Simulation summary

gaseous Zr(NEtMe)2, name: bis(ethylmethylamido)zirconium by ωB97M-V//ωB97X-D3(BJ) => Zr 5s AO contribution to the excess-electron MO (optimized anion) 57 %, Zr 4d AO contribution to the excess-electron MO (optimized anion) 26 %, fraction of the excess-electron orbital not spanned by the occupied free-atom shells at the anion equilibrium geometry 12 %, r_rms (added-electron orbital, anion at its optimized geometry) 2.8 Å
Er-doped zinc-blende AlN (33.3% of cations replaced), fully relaxed, single Al32Er16N48 SQS by HSE06 on r2SCAN+rVV10 geometries (remark: not checked against measurements; 4f levels left out) => valence band offset relative to the wurtzite phase (anion-aligned) -0.05 eV, LUMO level relative to the wurtzite phase's LUMO, aligned at the anions -0.28 eV
a-Ga-Zn-O (cation ratio Ga:Zn = 5:1), O atom (bonded to 3 Ga; 3.54 Å from the defect) at interstitial H (charge -1; as a hydroxyl; nearest metals Zn at 2.4 Å, Ga at 2.4 Å, Ga at 2.9 Å, Ga at 3.1 Å and Ga at 3.6 Å) by r²SCAN (remark: such values missed their lab check; a learned potential made the glass; metals trap two of the electrons, and in HSE06 such forms are almost never as stable as charge +1; includes a lasting rearrangement of the glass) => electric quadrupole coupling constant C_Q of the O-17 nucleus 5.93 MHz, η (EFG) 0.15
O2 adsorbed on bare bixbyite In2O3(111), coverage 0.56 per nm², intact by HSE06-D3//r2SCAN+rVV10 (remark: not checked against measurements) => adsorption energy E_ads (negative = exothermic) -0.16 eV
parallel-stacked bilayer MoS2 along the AbA BcB → AbA CaC sliding path, vertical pressure P_z = 4 GPa, site labels in bottom-up order, uppercase anions by LDA (remark: not checked against measurements) => lattice constant a (taken from the isolated layer and kept fixed) 3.120 Å, change in the electrostatic potential discontinuity, top-side minus bottom-side vacuum 274.1 mV, switchable out-of-plane polarization P_2D (half the absolute change in dipole per area) 1.213 pC/m, barrier height along the sliding path 46.56 meV per unit cell, sliding energy barrier per unit area 5.522 meV/Å^2, theoretical shear strength for interlayer slip 1544 MPa
methylated amorphous SiO2 (a model of SiOCH), with 2.8 Si-CH3 and 1.4 OH per nm², reaction O-H* + TiCl4 → O-TiCl3* + HCl, 1.45 nm² cell by ωB97M-V//r2SCAN+rVV10 (remark: r2SCAN+rVV10 missed its lab check on barriers; one patch of a glass that a learned potential made; the slab may have a lower form) => activation barrier from the adsorbed state 0.72 eV, apparent activation energy relative to the separated reactants 0.10 eV
gaseous PtOBr, name: bromooxoplatinum by binary-encounter-Bethe (BEB) theory on Hartree-Fock orbitals with an ωB97M-V threshold (remark: not checked against measurements; its ionization threshold is unsure; Hartree-Fock's electronic state may differ from DFT's; a ground state's spin is unsure; spin-contaminated) => total cross section for ionization by electron impact at 100 eV 9.90 Å², total cross section for ionization by electron impact at 200 eV 8.05 Å², total cross section for ionization by electron impact at 500 eV 4.84 Å², total cross section for ionization by electron impact at 1000 eV 2.97 Å²
amorphous Si3N4 with 4.3 NH2 and 4.3 NH per nm², reaction Ru(dmbd)(CO)3 → Ru(dmbd)(CO)2* + CO (Ru(dmbd)(CO)3 = tricarbonyl(2,3-dimethylbutadiene)ruthenium) at a full inhibitor layer of acetylacetone (enol) (bound by Hacac + NH2* → C5H7O2* + NH3; 3.4 per nm²), 1.16 nm² cell, gas at 10 Pa by transition-state theory on rev-vdW-DF2//r2SCAN+rVV10 (remark: not checked against measurements; a structure isn't fully relaxed; from a constrained structure, not a true saddle; its edge-sharing tetrahedra may be unusually reactive; one patch of a glass that a learned potential made; the slab has a lower form; with estimated vibrations) => lg(k/s⁻¹) for the reaction starting from the adsorbed state, 250 °C -60.6
perovskite polymorph of GdAlO3, relaxed to zero stress, Pnma symmetry, referred to the pseudocubic cell with a ≤ b ≤ c by LDA (remark: not checked against measurements) => average bond angle at anions shared by neighboring octahedra 154.5 degrees, largest departure of a unit-cell angle from 90° 1.0 degrees
Cu2O (Pn-3m), Zn on Cu's site, in its lowest form at each charge by DD-r2SCAN (remark: the supercell may bias an open shell's anisotropy; not checked against measurements) => minimum dE_f/dε over defect orientations for biaxial tensile strain in the (001) plane, charge state 0 -22 meV/%, largest (most positive or least negative) strain derivative of the formation energy among defect orientations, (001) biaxial tension, q = 0 8 meV/%, rate of change of the formation energy with uniaxial-stress tensile strain along [110], q = 0, lowest value over orientations -14 meV/%, maximum ∂E_form/∂ε over orientations, uniaxial tension along [110] with lateral relaxation, charge state 0 7 meV/%
initially bare monoclinic HfO2(-111), after adsorbing 6.9 HF per nm², removal of one surface atom as HfF4(g), 1.31 nm² cell by r2SCAN+rVV10 (remark: not checked against measurements; a rebuilt layer, which a real surface needn't reach; an upper bound) => minimum removal energy over the sites sampled, any ligands coming from the surface 7.00 eV
low-density a-InGaZnO4 model with ρ = 5.53 g·cm⁻³, Zn atom (bonded to 3 O and 1 H; to 4 O without the defect; 1.76 Å from the defect) at an O vacancy holding two H (charge 0; as two H on metals; the missing O was bonded to 1 In and 2 Ga; nearest metals Ga at 1.6 Å, In at 2.2 Å, Ga at 2.5 Å, Zn at 2.9 Å and Ga at 3.6 Å) by r²SCAN (remark: such values missed their lab check; a learned potential made the glass; the sign means little, as η is near 1) => electric quadrupole interaction constant C_Q(⁶⁷Zn) 12.9 MHz, η (EFG) 0.97
monoclinic arsenic selenide (P21/c, monoclinic), bromine on the selenium site (Br_Se), occupying 4e with 2 As neighbours at an average 2.43 Å by DD-RSH-CAM => nearest-neighbor Br-As distance (charge state +1) 2.40 Å, displacement of Br from the lattice site in charge state +1 0.13 Å, nearest-neighbor Br-As distance (charge state 0) 2.43 Å, displacement of Br from the lattice site in charge state 0 0.45 Å, nearest-neighbor Br-As distance (charge state -1) 2.87 Å, displacement of Br from the lattice site in charge state -1 1.07 Å
(0001) surface of ruthenium with every fcc hollow occupied by one hydrogen atom, Cl atom (in ClF; bonded to F, and to Ru of the surface) of reacted ClF3 (split into ClF2 (on Ru) and F (on Ru)), coverage 0.99 × 10¹⁴ cm⁻² by RPBE ΔSCF on r2SCAN+rVV10 geometries (remark: its lab check passed, but had no case like this; other products may be lower) => Cl 2p3/2 core-level binding energy relative to E_F (calibrated against one experimental peak) 199.23 eV
reaction CH3CF3(g) + e⁻ → CH3CF2(g) + F⁻(g), parent molecule: 1,1,1-trifluoroethane by r2SCAN-D4//ωB97X-D3(BJ) (remark: not checked against measurements) => 0 K thermochemical threshold energy 1.99 eV
hexagonal gallium(III) nitride, zirconium interstitial defect (Zr_i), at the lowest point of the migration energy curve by r²SCAN (remark: a rival form or path lies close; a doubtful electronic state; not checked against measurements) => minimum eigenvalue of the elastic dipole tensor P(q = +2), electron chemical potential at the VBM (positive for a defect that expands the host) 27.1 eV, intermediate principal value of the elastic dipole tensor (positive = expansive) for charge state +2, Fermi level at the VBM 33.0 eV, P_1 in the +2 charge state for E_F = E_v (elastic dipole principal values ordered P_1 ≥ P_2 ≥ P_3, positive for dilatation of the crystal) 34.1 eV